Calculated properties

At the r2SCAN+rVV10 level, tetragonal SnPbSeTe (space group P4/nmm, #129) shows a volume of 30 Å³ per atom.
At the PET-OMAD-S (machine-learned potential) level, MgCdSn2P4 (space group I-4) shows an elastic constant C44 of 38.80 GPa, a Poisson's ratio (Hill average) of 0.295, a longitudinal speed of sound in a polycrystal of 4.836 km/s, a transverse speed of sound in a polycrystal of 2.607 km/s and an elastic Debye temperature of 296.6 K.
According to PBEsol+SOC, monoclinic HfMnAu4 (space group C2/m, #12) has a density of states within about 0.2 eV of the Fermi level of 0.374 states/eV per atom, a largest spin moment on one atom of 3.976 μB and a largest orbital moment on one atom, in size of 0.013 μB.
At the DFT (PBEsol) level, KCN (space group Pnma) shows a volume of 38 Å³ per atom.